Q: What does PBEsol give for 3R-CaGe2?
A: The D(E) averaged from about 0.2 eV below to about 0.2 eV above EF is 0.180 states/eV per atom, the average vF is 4.577 10⁵ m/s, the orientationally averaged unscreened plasma frequency is 2.255 eV, the intraband plasma frequency ωp (E ∥ ab) is 1.962 eV, the unscreened plasma frequency along c is 2.748 eV and the orientation-averaged ρλ product is 52.43 10⁻¹⁶ Ω m².

Task: estimate the r2SCAN result for rhombohedral CrRbO2 (space group No. 166) (at 10 GPa).
Answer: largest atomic spin magnetic moment 2.862 μ_B

Q: What does PBE give for 4H-SiC (-1.5% biaxial strain in the (0001) plane)?
A: The unit-cell parameter a is 3.048 angstrom, the unit-cell parameter c is 10.16 angstrom, the density is 3.260 g/cm3, the mean nearest-neighbour distance is 1.873 angstrom, the shortest C–neighbor distance in the first coordination shell is 1.872 angstrom and the longest C bond length in the first coordination shell is 1.900 angstrom.
Experiment gives unstrained SiC (4-layer polytype, P63mc) a density of 3.2 g/cm³ (ceramic, sintered, mixed 4H/6H, powder with 1.69 wt% O). Experiment gives unstrained SiC (4H, P63mc) a = 3.08 Å (may contain about 1 at% Al, X-ray diffraction).

Task: estimate the PBE result for cubic HfNiSi (space group No. 216) (remark: doubtful).
Answer: static k value 24.3

Q: What does PBE give for hexagonal TaHfC2 (space group No. 187)?
A: The density is 13.44 g/cm3, the mean nearest-neighbour distance is 2.263 angstrom, the unit-cell parameter a is 3.202 angstrom, the unit-cell parameter c is 5.336 angstrom and the mean bond length between the Hf site and its 6 nearest neighbours is 2.314 angstrom.
Experiment gives Ta0.5Hf0.5C (alloy, rock salt, Fm-3m) a density of 13.6 g/cm³ (X-ray diffraction).

Q: What does GFN1-xTB (tight binding) give for InN (+1.5% biaxial strain in the (0001) plane)?
A: The E(ε) − E(0) is 3.192 meV/atom and the half-trace of the in-plane stress tensor (compression negative) is 1.935 GPa.

Task: estimate the r2SCAN result for hexagonal WPb2 (space group No. 181).
Answer: D(E) averaged from about 0.2 eV below to about 0.2 eV above EF 0.569 states/eV per atom

Task: estimate the PET-OMat-S (machine-learned potential) result for orthorhombic Zn2Cd2SSeTe2 (space group No. 25).
Answer: formation enthalpy -0.54 eV/atom

Q: What does PBEsol give for SrPbTi2O6 (space group Pmm2) (+2.4% biaxial strain in the (100) plane, other dimensions held)?
A: The frequency of the lowest Γ-point optical mode (negative values denote imaginary frequencies) is -56.78 cm^-1, the average high-frequency dielectric constant is 6.381 and the long-wavelength index of refraction (isotropic average) is 2.526.
As measured, Pb0.5Sr0.5TiO3 (alloy) has a refractive index of 2.27 (film, at 532 nm).

Task: estimate the PBE result for w-BN (-1% biaxial strain in the (10-10) plane).
Answer: frequency of the lowest Γ-point optical mode (negative values denote imaginary frequencies) 471.1 cm^-1

Task: estimate the r2SCAN result for monoclinic Al4P3As (space group No. 6).
Answer: incompressibility 87 GPa

Q: What does PET-OMat-S (machine-learned potential) give for hexagonal NbSiC2 (space group No. 186)?
A: The isotropic shear modulus μ (Hill approximation) is 77.70 GPa, the E_Hill is 204.3 GPa, the second-order elastic constant C11 is 327.0 GPa, the second-order elastic constant C12 is 128.5 GPa, the second-order elastic constant C13 is 83.72 GPa and the second-order elastic constant C33 is 409.8 GPa.

Task: estimate the PBE result for rhombohedral CdScInO4 (space group No. 160) (-1.5% uniaxial strain along [0001]).
Answer: average lateral strain 0.416 %

Task: estimate the optB86b-vdW result for Nb.
Answer: incompressibility 180 GPa
Experiment gives Nb (Im-3m) a bulk modulus of 170.3 GPa (bcc, polycrystal, 298 K).

Q: What does PET-OMAD-S (machine-learned potential) give for tetragonal LuNbO4 (space group No. 141)?
A: The average volume per atom is 14.1 Å³ per atom.

Task: estimate the PBEsol result for rhombohedral Sn2BiTaO6 (space group No. 148).
Answer: formation enthalpy -1.80 eV/atom

Q: What does PBEsol give for rhombohedral AgMn4O8 (space group No. 166) (+2.4% uniaxial strain along [11-20])?
A: The magnetic moment per atom is 0.85 μ_B/atom.

Q: What does PET-OMat-S (machine-learned potential) give for trigonal Ta3Mo3C4 (space group No. 156) (-0.8% biaxial strain in the (0001) plane)?
A: The average volume per atom is 12.2 Å³ per atom.

Task: estimate the PET-OMat-S (machine-learned potential) result for cubic Co2InGe (space group No. 225).
Answer: frequency of the lowest Γ-point optical mode (negative values denote imaginary frequencies) 150.5 cm^-1

Q: What does r2SCAN give for a sheet of SbI3?
A: The frequency of the lowest Γ-point optical mode (negative values denote imaginary frequencies) is 27.29 cm^-1.

Q: What does PBEsol give for L10 PdPt?
A: The D(E) averaged from about 0.2 eV below to about 0.2 eV above EF is 1.787 states/eV per atom and the average vF is 3.437 10⁵ m/s.

Q: What does optB88-vdW give for hcp Ag (+2.4% biaxial strain in the (10-10) plane, other dimensions held) (remark: without LO-TO splitting)?
A: The top zone-centre optical mode is 154 cm^-1.

Task: estimate the r2SCAN result for hcp Y (remark: doubtful).
Answer: average vF 2.841 10⁵ m/s

Q: What does PBEsol give for trigonal BaAlGeH (space group No. 156) (-2.25% uniaxial strain along [0001])?
A: The average lateral strain is 0.384 %.